The reaction Hf(NMe2)4 → Hf(NMe2)3* + NMe2* (Hf(NMe2)4 = tetrakis(dimethylamido)hafnium) on Mo (110), bare (slab cell with a surface area of 1.12 nm²) was studied in r2SCAN+rVV10, where its Bader charge of the reacting Hf atom at the transition state equals 2.02 e and its Bader charge of the reacting N atom at the transition state equals -1.18 e. Within optB88-vdW//rev-vdW-DF2, the dissociation of CH$_{2}$CH* into CH$_{2}$C* and H* on the Si-terminated TiSi(210) surface (lattice parameters b < c < a) (remark: the same calculation in rev-vdW-DF2 missed its lab check) is found to have an activation barrier from the adsorbed reactant of 0.88 eV. Within r2SCAN on r2SCAN+rVV10 geometries, a Si atom (in C3H9Si; bonded to 3 C, and to Ge of the surface) of the adsorbed product of the step SiMe3(NMe2) → SiMe3* + NMe2* on bare Ge(100) p(2×2) surface with tilted dimers (at a coverage of 0.78/nm²) (remark: the product may have lower forms) is found to have a Bader charge of Si (ground state) of 2.34 e, a Bader charge of Si (with the core hole, counting its charge) of 1.25 e and an adsorbate's gain of Bader electrons with the core hole (which overstates the charge transfer) of 0.76. Within DFT-PBEsol, Zr at the coincidence interface of Cu(111) with Ta-terminated trigonal Ta2N(0001) (one solute atom per 0.72 nm², matched at 13:9 surface cells, rotated by 13.9°, Ta2N strained by -1.2% and -1.2%) (remark: the same calculation in r2SCAN missed its lab check; an idealized interface, with no sites tried inside the Ta2N; the conductor would break within itself first) is found to have a Rice-Wang change in the work of separation per solute atom (negative if embrittling) (solute on the Ta2N fracture surface) of 0.25 eV. Within LAK on r2SCAN geometries, an In atom (bonded to 6 O; to 5 O without the defect; 3.52 Å from the defect) at an O vacancy (charge +2; the missing O was bonded to 3 In; nearest metals In at 2.3 Å, In at 2.3 Å, In at 2.5 Å, In at 3.1 Å and In at 3.2 Å) in amorphous 10:1:1 indium-gallium-zinc oxide (remark: such values missed their lab check, which had only other elements; a learned potential made the glass) is found to have a quadrupole coupling C_Q of ¹¹⁵In of -107 MHz. Within transition-state theory on r2SCAN+rVV10, (2,4-dimethylpentadienyl)(ethylcyclopentadienyl)ruthenium adsorbed on a full inhibitor layer of butanal (bound by butanal → C4H7O* + ½ H2; 5.6 per nm²), less one molecule per cell, on clean TiN(100) (1.78 nm² supercell, gas pressure 10 Pa) (remark: not checked against measurements; with estimated vibrations) is found to have a log10 of the equilibrium fractional coverage by the intact molecule, ignoring reactions (250 °C) of -8.2. Within PBEsol on rescaled r2SCAN geometries, a freestanding 0.59 nm thick membrane with (101) surface orientation, made of WSi$_{2}$ (tungsten disilicide) [I4/mmm, #139] (6 atomic planes, Si termination top and bottom, bulk-truncated d$_{12}$(Si–W) = 0.99 Å, 300 K, I ∥ [010]) (remark: not checked against measurements) is found to have a ballistic conductance per width (Fermi level shifted by -0.2 eV) of 6.31 G₀/nm, a ballistic conductance per width (Fermi level shifted by -0.1 eV) of 6.99 G₀/nm, a ballistic conductance per width (Fermi level shifted by +0.1 eV) of 4.96 G₀/nm and a ballistic conductance per width (Fermi level shifted by +0.2 eV) of 3.39 G₀/nm. Within transition-state theory on optB88-vdW//r2SCAN+rVV10, the reaction Hf(NMe2)4 → C8H23HfN4* + H* (by C-H scission; Hf(NMe2)4 = tetrakis(dimethylamido)hafnium) at a full inhibitor layer of iodoethane (bound by EtI → C2H4* + I* + ½ H2; 2.5 per nm²), less one molecule per cell, on bare Ru(0001) (1.57 nm² cell, gas at 10 Pa) (remark: not checked against measurements; no path to this product was searched; the inhibitors move aside, over an unknown barrier; with estimated vibrations) is found to have a log10 of the reverse rate constant in s⁻¹ (250 °C) of 8.4. Pd_2 on clean α-Al$_{2}$O$_{3}$(0001) (best structure from the search, no reaction with the substrate) was studied in r2SCAN+rVV10 (remark: this method missed its lab check; this method wrongly makes the bulk metal magnetic; the flat form isn't level), where its energy per atom relative to the bulk metal equals 2.25 eV. Within r2SCAN+rVV10, Hf substituting for Ti at the 180° domain wall on (100) in tetragonal BaTiO$_{3}$ (a and b locked to those of SrTiO$_{3}$, defect with q = 0 at (0.5, 0.5, 0.5) (non-polar parent cell, fractional), A$_{wall}$ = 65 Å² per defect) is found to have a shortest bond of Hf (at its best place at the wall) of 2.03 Å, a Bader charge of Hf (at its best place at the wall) of 2.64 e, a shortest bond of Hf (in its preferred domain) of 2.03 Å and a Bader charge of Hf (in its preferred domain) of 2.64 e. The reaction Ge2H6(g) + H* → GeH3* + GeH4(g) (exchange with a surface group; the molecule's Ge atom gives one of its own H atoms to the leaving group, and takes the surface's) at a surface Si atom on H-covered Si0.5Ge0.5(001)-2×1, strained to the lattice of Si (−2.0%) (2.36 nm² cell) was studied in ωB97M-V//r2SCAN+rVV10 (remark: not checked against measurements; a lower path may exist; one random arrangement of the alloy), where its activation barrier (from the adsorbed state) equals 1.94 eV, its transition-state energy (relative to the separated reactants) equals 1.44 eV, its reverse barrier (from the adsorbed products) equals 1.81 eV and its overall barrier (largest rise from any state to a later one, desorption included) equals 1.94 eV. Within scalar-relativistic r2SCAN, a single gas-phase pair of neutral Cd and Ir atoms (lowest potential curve found, separated-atom asymptote set to zero) (remark: not checked against measurements) is found to have an interaction energy (0.4 Å apart) of 8181.6 eV, an interaction energy (0.45 Å apart) of 5669.1 eV, an interaction energy (0.5 Å apart) of 4049.5 eV, an interaction energy (0.6 Å apart) of 2218.2 eV, an interaction energy (0.7 Å apart) of 1271.6 eV and an interaction energy (0.8 Å apart) of 744.1 eV. Within rev-vdW-DF2, the reaction CH3C(N)CHO* → CH3C(CH)N* + O* on Cu(111) is found to have a C-O distance in the transition state (breaking bond) of 2.03 Å, a magnitude of the transition state's imaginary frequency (rigid slab) of 355 cm-1, a net Bader charge on the adsorbate in the transition state of -1.49 e and a zero-point correction to the forward barrier of -0.08 eV. adsorbed AlCl3 on clean MgO(100) (coverage 0.71 per nm², intact) was studied in r2SCAN+rVV10, where its net Bader charge on the adsorbate equals -0.08 e and its vacuum level shift on adsorption equals 1.04 eV. H⁻ production by DEA to gas-phase CH$_{2}$SH with H$_{2}$CS as the neutral fragment (parent molecule: sulfanylmethyl radical) was studied in ωB97M-V//ωB97X-D3(BJ) (remark: not checked against measurements), where its thermochemical threshold energy at 0 K equals 1.12 eV. a 3-atom Cu cluster on bare TaC(100) (lowest form found, unreacted with the surface) was studied in RPBE (remark: the same calculation in r2SCAN+rVV10 missed its lab check), where its binding energy per atom against isolated adatoms (positive if bound) equals 0.54 eV, its energy to detach one atom as an isolated adatom equals 0.75 eV, its energy per atom relative to the bulk metal equals 0.74 eV and its binding energy per atom against free atoms (positive if bound) equals 2.30 eV.